1. ordered Ti0.5Zr0.5C (P4/mmm): GGA-PBEsol volume per atom 11.4 Å³ per atom